Calculated properties

CsBiS2 [R3m] by r²SCAN → reciprocal of the direction-averaged inverse hole effective mass 1.635 mₑ
Hf2S2Se4Ti [C2/m] by rVV10 → max. Γ phonon freq. (computed cell) 302.4 cm⁻¹
ordered K0.5Na1.5HOCl [Pm] by LDA (remark: doubtful) → reciprocal of the direction-averaged inverse hole effective mass 2.829 mₑ
GeNiTi [P-6m2] by HSE06 → bulk modulus B_0 172 GPa
Ta5Pt [Cmmm] by PET-MAD-S 1.6 (machine-learned potential) → Voigt–Reuss–Hill shear modulus 57.27 GPa, VRH-averaged elastic modulus E 154.3 GPa, ν_VRH 0.347, v_L (polycrystal) 3.739 km/s, shear sound speed (polycrystalline) 1.810 km/s, θ_D from elastic constants 233.7 K
CMo2Sn [P-6m2] by HSE06 → lowest zone-centre optic mode frequency (negative when imaginary) 103.3 cm⁻¹
ordered In0.6Al0.4As [R3m], at 4 GPa by r²SCAN → atomic volume 24.8 A^3/atom
HfSiC2 [Pmc21] by PBEsol (remark: without LO-TO splitting) → highest phonon wavenumber at q = 0 (without LO–TO splitting) 850 cm⁻¹
AsB4N2P [R3m], +2.4% uniaxial strain along [11-20] by HSE06 → computed minimum direct band gap 1.313 eV, E_strain 5.276 meV/atom, tension-positive uniaxial stress 7.627 GPa
BaLaAuS3 [Cmcm] by PBEsol → bulk modulus B_0 53 GPa
ordered AgZnAl0.5Ga0.5Te3 [P1], at 3 GPa by PBEsol (remark: without LO-TO splitting) → highest phonon wavenumber at q = 0 (without LO–TO splitting) 343 cm⁻¹
TiRh2Ga [P4/mmm] by HSE06 (remark: doubtful: it includes the strain energy of another functional's geometry) → enthalpy of formation -0.97 eV atom⁻¹